DFT results

Calculations on a 2D form of orthorhombic BiSbS2I2 (Pmn21, #31) (N = 2 layers) with PBE+D3 yield a calculated minimum vertical band gap of 1.501 eV. With PBE+D3(BJ), we obtain for a sheet of LaYC2I2 (Cm) (1 layer) a cleaving energy of 0.3 J/m^2. With DFT (PBE), we obtain for monoclinic ordered Al0.25In0.25Ga0.5Sb (Pm, #6) a highest Γ-point phonon frequency of the simulation cell of 294.3 cm-1 and an excess enthalpy over a mechanical mixture of Pmn21 InGaSb2 and Pmn21 AlGaSb2 of 3.458 meV per atom. Calculations on monoclinic ordered Cd0.25Mg0.75Te (Pm, #6) with DFT (PBEsol) yield a V/N of 34 A^3/atom.